Computed values

Q: What does DFT (PBE) give for Au4In3Sn (Pmm2) (-3.6% uniaxial strain along [001]) (remark: doubtful)?
A: The lattice parameter along the a axis is 3.846 Å.